First-principles data

According to HSE, BeGeSi₂₉N₄₀ (Pm) has a computed band gap of 4.40 eV.